Task: estimate the rev-vdW-DF2//r²SCAN+rVV10 result for the reaction Si2H6(g) + H* → SiH3* + SiH4(g) (exchange with a surface group; the molecule's Si atom gives one of its own H atoms to the leaving group, and takes the surface's) at a surface Si atom on hydrogen-passivated silicon (001) 2×1 surface at +3.0% strain parallel to the surface (2.51 nm² surface cell) (remark: not checked against measurements).
Answer: activation barrier from the adsorbed state 1.77 eV, transition-state energy relative to the separated reactants 1.38 eV, reverse activation energy from the adsorbed products 1.94 eV and energetic span δE, max(Ej − Ei) with state j after state i, desorption included 1.77 eV

Task: estimate the r²SCAN+rVV10 result for the reaction Ru(C5H5)* + H2 → RuH(C5H5)* + H* (with that H on an atom that held the fragment) on amorphous SiO2 with 4.1 OH per nm², carrying the product of O-H* + RuCp2 → O-Ru(C5H5)* + CpH (1.45 nm² cell) (remark: not checked against measurements; one patch of a glass that a learned potential made; the precursor's own reaction is doubtful; the slab has a lower form).
Answer: Ea from the adsorbed state 0.90 eV, transition-state energy relative to the separated reactants 0.51 eV and final-state energy with products adsorbed, relative to reactants at infinite separation 0.40 eV

Q: What does ωB97M-V//r²SCAN+rVV10 give for the reaction Si3H8(g) → SiH(SiH3)2* + H* (dissociative adsorption; SiH(SiH3)2 goes to the Ge atom and H to the Si atom) at the two atoms of one dimer (bare Si and bare Ge) on otherwise H-covered Si(001)-2×1 (2.36 nm² cell) (remark: r2SCAN+rVV10 missed its lab check on barriers)?
A: The activation barrier from the adsorbed state is 0.48 eV, the transition-state energy relative to the separated reactants is -0.28 eV, the reverse barrier height Eb,rev is 2.33 eV and the overall activation energy, largest rise from any state to a later one is 0.48 eV.

Task: estimate the r²SCAN+rVV10 result for the reaction O-H* + Ru(EtCp)(dmpd) → O-Ru(EtCp)* + Hdmpd (Ru(EtCp)(dmpd) = (2,4-dimethylpentadienyl)(ethylcyclopentadienyl)ruthenium) on β-Si3N4(0001) with 6.0 OH/nm² and 6.0 NH/nm² (1.50 nm² supercell) (remark: this method missed its lab check on barriers; the slab has a lower form).
Answer: Ea from the adsorbed state 1.09 eV and transition-state energy relative to the separated reactants 0.08 eV

Q: What does HSE06-D3(BJ)//r²SCAN+rVV10 give for the reaction O-[C5H13O2Si]* + Hf(OtBu)4 → O-Hf(OtBu)3* + [C5H13O2Si]OtBu* (Hf(OtBu)4 = tetrakis(tert-butoxo)hafnium) at a full inhibitor layer of trimethoxy(propyl)silane (bound by Si(nPr)(OMe)3 + H* → SiC5H13O2* + CH4O; 2.5 per nm²) on a-HfO2 with a surface OH coverage of 6.7 per nm² (1.19 nm² supercell) (remark: not checked against measurements; a higher saddle may lie on the way; an unconfirmed saddle; crowded by its periodic images; one patch of a glass that a learned potential made)?
A: The Ea from the adsorbed state is 3.40 eV.